DFT results

- Ag2NiF8 (space group P2_1/c): r2SCAN+U shifted to the HSE06 gap refractive index at 589 nm (along b) 1.72, refractive index at 589 nm (at 28° from c) 2.39, refractive index at 589 nm (at 47° from a) 2.45
- Cd4MnTe5 (space group I-4): r2SCAN+rVV10 shifted to the HSE06 gap refractive index at 589 nm (across c) 3.05, refractive index at 589 nm (along c) 3.06
- Ba4CoTi2O10 (space group Cmce): r2SCAN+U shifted to the HSE06 gap refractive index at 589 nm (along a) 2.14, refractive index at 589 nm (along b) 2.22, refractive index at 589 nm (along c) 2.23
- Rb3Bi2USe6 (space group C2/m): r2SCAN+rVV10 shifted to the HSE06 gap refractive index at 589 nm (nearly perpendicular to the ab plane) 2.61, refractive index at 589 nm (at 12° from a) 2.91, refractive index at 589 nm (at 11° from b) 2.94
- ZnAl2Se3S (space group P1): r2SCAN shifted to the HSE06 gap refractive index at 589 nm (at 38° from c) 2.43, refractive index at 589 nm (at 57° from c) 2.44, refractive index at 589 nm (at 46° from b) 2.44
- ErYCu2O2S2 (space group P4mm): r2SCAN shifted to the HSE06 gap refractive index at 589 nm (across c) 2.65, refractive index at 589 nm (along c) 2.52
- K2TlGaF6 (space group R-3): r2SCAN shifted to the HSE06 gap refractive index at 589 nm (across c) 1.57, refractive index at 589 nm (along c) 1.56
- Mn3OF5 (space group C2/m): r2SCAN+U shifted to the HSE06 gap refractive index at 589 nm (along b) 1.57, refractive index at 589 nm (at 43° from a) 1.94, refractive index at 589 nm (at 22° from c) 2.50
- Fe4As5O13 (space group P-1): r2SCAN+U shifted to the HSE06 gap refractive index at 589 nm (at 26° from a) 2.20, refractive index at 589 nm (at 36° from c) 2.24, refractive index at 589 nm (at 49° from b) 2.27
- KCa2AcSe4 (space group P2/m): r2SCAN+rVV10 shifted to the HSE06 gap refractive index at 589 nm (at 35° from a) 2.36, refractive index at 589 nm (along b) 2.37, refractive index at 589 nm (at 17° from c) 2.43
- NaAgFeCl4 (space group I2_12_12_1): r2SCAN+U shifted to the HSE06 gap refractive index at 589 nm (along a) 1.80, refractive index at 589 nm (along b) 1.83, refractive index at 589 nm (along c) 1.82
- SrCaMgAsP (space group Cmc2_1): r2SCAN+rVV10 shifted to the HSE06 gap refractive index at 589 nm (along a) 3.13, refractive index at 589 nm (along b) 3.11, refractive index at 589 nm (along c) 3.13